DFT results

Within PBEsol on HSE06 geometries, a complex of substitutional Mg on the Si site and substitutional C on the O site in α-quartz silicon(IV) oxide (P3221) (charge -1, spin 1/2, about C1 symmetry) is found to have a net spin on all the C atoms of 0.71 electrons, a net spin on all the Mg atoms of 0.01 electrons, a net spin on all the O atoms of 0.20 electrons and a net spin on all the Si atoms of 0.08 electrons.

Within HSE06 on r2SCAN geometries, an O atom (bonded to 1 In, 1 Ga and 1 Zn at 1.82 to 2.11 Å) in amorphous InGaZnO4 (cooled at 270 K/ps) (defect-free, quenched sample 5) (remark: such values missed their lab check; a learned potential made the glass) is found to have a quadrupole coupling C_Q of ¹⁷O of 4.90 MHz.

Within r²SCAN, Zn hopping between interstitial positions in pentatitanium trisilicide (Ti5Si3) (P63/mcm) is found to have a magnetic moment of Zn (at the transition state) of 0.0 μB, a relaxation volume (at the transition state) of 15.6 Å³, a shortest Zn-Ti distance (at the transition state) of 2.27 Å and a shortest Zn-Si distance (at the transition state) of 2.87 Å.

Within ωB97X-D3(BJ), the gas-phase reaction CoCp(CO) + Si(OH)2(OSiH3)2 → CoH(OSi(OH)(OSiH3)2)Cp(CO) (second reactant: a molecular model of a geminal silanol; surface modeled: silica) is found to have a reaction entropy at 298 K and 1 bar of -225.0 J/(mol K) and a zero-point contribution to the reaction enthalpy of 4.3 kJ/mol.

Within HISS + one-dimensional multiphonon theory with HSE06 coupling, substitutional Ir on the Hf site in m-hafnium(IV) oxide (net spin 1 μB at charge -2 and 0 μB at charge -3) (remark: one charge is never the lowest (negative U); such values missed their lab check badly, and real capture can be far faster) is found to have a direct multiphonon capture cross-section at 300 K (electron capture at charge -2) of 3.9e-19 cm².

the gas-phase formation of NbHF4 and SiF(CH3)3 from NbF5 and SiH(CH3)3 via ligand exchange was studied in ωB97X-D3(BJ), where its Nb-F distance (reacting bond in the first reactant) equals 1.87 Å, its Nb-F Mayer bond order (reacting bond in the first reactant) equals 0.93, its Hirshfeld charge on the Nb in the first reactant equals 1.16 e, its Si-H distance (reacting bond in the second reactant) equals 1.49 Å, its Si-H Mayer bond order (reacting bond in the second reactant) equals 0.94 and its Hirshfeld charge on the Si in the second reactant equals 0.36 e.

single Zn atom on unsupported 1H-phase WS2 monolayer with a W vacancy and three of the S atoms bonded to it also missing, cut from the upper face (where it lands from above) was studied in r2SCAN+rVV10, where its Bader charge of Zn equals 0.55 e, its Hirshfeld moment of Zn equals 0.00 μB, its net spin moment equals 0 μB, its shortest Zn-S distance equals 2.30 Å and its shortest Zn-W distance equals 2.73 Å.

Within transition-state theory on r2SCAN+rVV10, methoxo(methyl)bis(methylcyclopentadienyl)hafnium adsorbed on NH2/NH-terminated amorphous Si3N4 (4.3 NH2/nm², 4.3 NH/nm²) (1.16 nm² cell, gas at 10 Pa) (remark: not checked against measurements; one patch of a glass that a learned potential made; the slab has a lower form) is found to have a log10 of the equilibrium fractional coverage by the intact molecule, ignoring reactions (250 °C) of -6.6.

Within PBE0-D3(BJ), the gas-phase reaction W(NtBu)2(OiPr)2 → W(NtBu)2(OiPr) + OiPr (remark: not checked against measurements) is found to have a bond dissociation enthalpy at 298 K of 419.6 kJ/mol and a reaction entropy at 298 K and 1 bar of 216 J/(mol K).

oxygen vacancy in amorphous In–Ga–O (In:Ga = 1:5) (180-atom sample no. 4) was studied in HSE (remark: a learned potential made the glass; not checked against measurements; corrected for the glass's own relaxation), where its long-range migration barrier from the deepest site (charge +2) equals 1.25 eV.

Within DLPNO-CCSD(T)/CBS//B3LYP-D4 plus ωB97M-V/SMD solvation, the aqueous cleavage of the Si-O bond of Si(CH2Cl)(OH)2-OSiH3 (a cluster model of a low-k film or a silane's monolayer) by HF (3 further explicit waters, etchant at 1 mol/L, associative path) (remark: this method missed its lab check) is found to have a Gibbs energy of the reactant complex relative to the separated reactants (25 °C) of 26.1 kJ/mol, a Gibbs energy of the first transition state relative to the separated reactants (Si-F forms and 2 H transfers, 25 °C) of 65.7 kJ/mol, a Gibbs energy of the first intermediate relative to the separated reactants (adduct, 25 °C) of 58.3 kJ/mol, a Gibbs energy of the second intermediate relative to the separated reactants (adduct, 25 °C) of 49.6 kJ/mol and a Gibbs energy of the product complex relative to the separated reactants (25 °C) of 15.2 kJ/mol.

Substitutional Ag on the Si site in moly disilicide (MoSi2) (I4/mmm) was studied in r2SCAN + defect scattering theory (remark: not checked against measurements; only the initial slope, as a whole at.% may add far less; may not be converged with the cell's size), where its residual resistivity in the dilute limit (averaged over directions) equals 117 μΩ cm per at.%, its residual resistivity in the dilute limit (along a) equals 127 μΩ cm per at.% and its residual resistivity in the dilute limit (along c) equals 97.3 μΩ cm per at.%.

Within r²SCAN, an O2_i molecule in a-In-Ga-Zn-O at an In:Ga:Zn atomic ratio of 5:1:6 (charge -2, as a peroxide ion, with O bonded to Zn at 2.07 Å, In at 2.29 Å, Zn at 2.44 Å, and O bonded to In at 2.15 Å, In at 2.23 Å, In at 2.56 Å) (remark: a learned potential made the glass) is found to have a O-O bond length of 1.517 Å, a highest harmonic wavenumber of the defect's atoms, with the host held of 840 cm-1 and a mean Bader charge of that O of -0.72 e.

Within scalar-relativistic MP2, an isolated pair of neutral Re atoms (lowest electronic state found, spin-unrestricted) (remark: unlike r2SCAN's) is found to have a net number of unpaired spins (1.3 Å apart) of 2 and a net number of unpaired spins (1.5 Å apart) of 0.00.

Within rev-vdW-DF2, the reaction Al(CH3CH(CH2)CH3)2(CH3O)* → Al(CH3CH(CH2)CH3)(CH3O)* + CH3CH(CH2)CH3* on Al-terminated Al3Ta(110) (remark: this method missed its lab check; a bond is so stretched that an adsorbate may be little more than its pieces; the path may not begin at the reactant's pose; the top lies below the separated reactants or products) is found to have an activation barrier from the adsorbed reactant of 0.13 eV.

Within scalar-relativistic MP2, the chlorine–antimony neutral-atom pair in isolation (lowest electronic state found, relative to the separate atoms) (remark: not checked against measurements) is found to have an interaction energy (0.4 Å apart) of 2899.9 eV, an interaction energy (0.45 Å apart) of 2107.5 eV, an interaction energy (0.5 Å apart) of 1576.1 eV, an interaction energy (0.6 Å apart) of 936.6 eV, an interaction energy (0.7 Å apart) of 557.3 eV and an interaction energy (0.8 Å apart) of 341.4 eV.

the gas-phase reaction SiF(CH3)3 → SiF(CH2)(CH3) + CH4 was studied in PBE0-D3(BJ) (remark: not checked against measurements), where its reaction enthalpy at 298 K equals 243.0 kJ/mol and its reaction entropy at 298 K and 1 bar equals 147 J/(mol K).

Within r2SCAN+rVV10, atomic H adsorbed on TiN(111), with a full layer of O in the places of the next N (coverage 1.08 per nm²) (remark: an idealized termination) is found to have a net Bader charge on the adsorbate of 0.63 e, a work function change on adsorption of -0.56 eV and a magnitude of the adsorbate's Hirshfeld spin moment of 0.00 μB.

Tricarbonyl(cycloheptatriene)molybdenum adsorbed on a full inhibitor layer of butylphosphonic acid (bound by BuPO3H2 + OH* → PC4H10O3* + H2O; 5.4 per nm²) on OH-terminated amorphous Al2O3 (7.2 OH nm⁻²) (1.11 nm² cell, gas at 10 Pa) was studied in transition-state theory on r2SCAN+rVV10 (remark: not checked against measurements; one patch of a glass that a learned potential made; the reference layer relaxed to a lower form; the slab has a lower form; with estimated vibrations), where its log10 of the equilibrium fractional coverage by the intact molecule, ignoring reactions (250 °C) equals -7.5.

Within optB88-vdW on rev-vdW-DF2 geometries, an ordered monolayer of the phosphonic acid C4H11O3P (R-PO(OH)2 → RPO3* + H2, R = butyl) on adsorbate-free Co(0001) surface (3.17 molecules per nm², 1 per cell) (remark: not checked against measurements; noisy by about 0.05 eV) is found to have a work function of the uncoated surface of 5.23 eV.

an extra In atom in amorphous SiO2 with one OH group per six Si (charge +3, mean over cells' lowest sites) was studied in r²SCAN (remark: the glass is a bond-switching model), where its Bader charge of In equals 2.08 e and its net spin moment equals 0 μB.

Within r2SCAN+rVV10//rev-vdW-DF2, cyclo[C(CHCH2)CCHCHCH] adsorbed on Ru(10-15) (remark: the same calculation in rev-vdW-DF2 missed its lab check) is found to have a formation energy (against CH4(g) and H2(g)) of 5.65 eV.

Within scalar-relativistic CCSD(T), the beryllium–silicon neutral-atom pair in isolation (lowest electronic state found, spin-unrestricted) (remark: unlike r2SCAN's) is found to have a net number of unpaired spins (1.2 Å apart) of 0.00.

An O atom (bonded to 3 In and 1 Ga; 2.48 Å from the defect) at an O vacancy (charge 0; the missing O was bonded to 2 In and 2 Ga; nearest metals Ga at 1.5 Å, Ga at 1.7 Å, In at 2.3 Å, In at 2.4 Å and Ga at 3.4 Å) in amorphous InGaZnO_x (In/Ga/Zn molar ratio 4/1/1) was studied in HSE06 on r2SCAN geometries (remark: such values missed their lab check; a learned potential made the glass; the structure isn't a minimum in HSE06), where its quadrupole coupling C_Q of ¹⁷O equals 3.13 MHz.